The (110) surface of InCu3O2 [Cmce] (6.9 Å film) was studied in r2SCAN, where its electron affinity equals 4.08 eV.
Within r2SCAN, Ga4AlP3As2 [R3m] is found to have a lattice constant a of 3.919 Å and a lattice constant c of 47.98 Å.
Within HSE06, NbW2Al intermetallic [No. 71] is found to have a calculated band gap of 0.00 eV.
The (010) face of Pd5Ag intermetallic [No. 65] (17.6 Å film) was studied in r2SCAN, where its mean distance to the nearest neighbour equals 2.766 Å, its distance between the film's outermost nuclei equals 15.82 Å and its shortest distance between two atoms equals 2.759 Å.
The (001) face of Rb2VSe5 (rubidium vanadium selenide) [No. 5] (14.8 Å film) was studied in r2SCAN (remark: not the ground state), where its largest spin moment on one atom equals 0.073 μB.
Within SevenNet-l3i5 (machine-learned potential), Ba2CaCu2ZnO6 [No. 123] is found to have a formation energy of -1.77 eV/atom.
Ag2Al3 intermetallic [No. 166] was studied in PBEsol, where its volume equals 16.3 Å³/atom.
Within HSE06+D3(BJ), a neutral Sn vacancy (site 6 of 6) in CdSn6ZnO8 [Pm] (32-atom cell, from the pure elements) (remark: doubtful: it includes the strain energy of another functional's geometry) is found to have a formation energy of 2.20 eV.
The (010) surface of CoPt3Ni3 [Imm2] (3.6 Å film) was studied in PBEsol, where its density of states within about 0.2 eV of the Fermi level equals 1.539 states/eV per atom, its spin polarisation near the Fermi level equals -57.97 % and its largest spin moment on one atom equals 2.057 μB.
Within r2SCAN, the (110) surface of VCo3Ga2 [P4/mmm] (5.7 Å film) (remark: doubtful) is found to have a work function of 4.53 eV.
Neutral antisite Ga on the Al sublattice (next to 4 P) in Ga3Al3P5As [No. 3] (24-atom cell) was studied in r2SCAN, where its mean outward shift of the defect site's first shell of neighbours equals -0.001 Å and its largest shift of a host atom equals 0.004 Å.
CsTeSe3 [P21/c] was studied in r2SCAN+D3(BJ), where its calculated smallest direct gap equals 1.260 eV.
Within PET-MAD-S 1.6 (machine-learned potential), the (100) face of ordered Cs0.5Rb0.5BiS2 [No. 5] (11.8 Å film) is found to have a surface energy of 0.26 J/m2.
Within PBEsol, MgLa2VO6 (magnesium lanthanum vanadium oxide) [No. 148] is found to have a density of states within about 0.2 eV of the Fermi level of 0.457 states/eV per atom, a spin polarisation near the Fermi level of 100 % and a largest spin moment on one atom of 0.789 μB.
The (100) face of CaFeIrP2 (calcium iron iridium phosphide) [No. 119] (3.9 Å film) was studied in PBEsol+DMFT, where its calculated band gap equals 0.00 eV.
AlB2PAs2 [No. 44] was studied in WC, where its hole mass (harmonic mean over directions) equals 0.255 m_e.
Within PBEsol, a neutral Ni vacancy in MoPt3Ni3 [P63/m] (28-atom cell, from the pure elements) is found to have a formation energy of 1.50 eV.
Within r2SCAN, a neutral H interstitial in Pd6CuZn2 [Fmmm] (27-atom cell) is found to have a largest shift of a host atom of 0.106 Å.
A neutral interstitial B atom in MgHfPt14 intermetallic [No. 123] (32-atom cell) was studied in PBEsol, where its density of states within about 0.4 eV of the Fermi level equals 0.974 states/eV per atom.
Within MGGAC, a (001) film of AuBiO2 (about 12 Å thick (on the ordered crystal's own axes)) is found to have an ionization potential of 4.97 eV.
Within vdW-DF-cx, the (010) surface of Cs2OsO2F4 [C2/m] (12.6 Å film) is found to have an ionization potential of 4.37 eV.
Fe4Co3 intermetallic [No. 139] was studied in MACE-MPA-0 (machine-learned potential), where its elastic constant C44 equals 143.6 GPa, its Poisson's ratio (Hill average) equals 0.283, its longitudinal speed of sound in a polycrystal equals 6.604 km/s, its transverse speed of sound in a polycrystal equals 3.631 km/s and its elastic Debye temperature equals 530.9 K.
Neutral antisite W on the Mo sublattice in Ta3W2Mo3 intermetallic [No. 166] (32-atom cell) was studied in HSE06, where its density of states within about 0.4 eV of the Fermi level equals 0.473 states/eV per atom.
Li substituting for Cu (site 2 of 3) in Y6CoCu5 [C2/m] (1 in 10) was studied in PET-OMat-S (machine-learned potential), where its substitution energy equals 0.51 eV.
The (100) face of FeCo5Ni2 intermetallic [No. 139] (8.7 Å film) was studied in HSE06, where its magnetic moment equals 1.81 μB/atom.
Within LDA, the (010) surface of MnFeGe [Pmmn] (3.8 Å film) is found to have a work function of 4.78 eV.
Within rev-vdW-DF2, Ge substituting for Pt in PtTe [R-3m] (1 in 14) is found to have a density of states within about 0.4 eV of the Fermi level of 0.480 states/eV per atom.
Pt3Ni7 [Pmm2] was studied in r2SCAN, where its volume equals 12.2 Å³/atom.
Within r2SCAN+rVV10, the (001) face of YNiAu intermetallic [No. 14] (13.7 Å film) is found to have a work function of 3.87 eV.
The neutral P vacancy in La4NP2Bi [No. 63] (32-atom cell, from the pure elements) was studied in PBEsol (remark: doubtful: it relaxed to a cell whose proportions differ from the given one's by over 8%), where its formation energy equals 3.49 eV.
Within rVV10, a freestanding sheet of VPt3S2Se6 [No. 6] (2 layers) is found to have a density of states within about 0.2 eV of the Fermi level of 0.265 states/eV per atom, a spin polarisation near the Fermi level of 63.66 % and a largest spin moment on one atom of 1.099 μB.
Within PBEsol, the (11-20) surface of Zr2InN [R-3m] (4.9 Å film) is found to have a work function of 3.53 eV.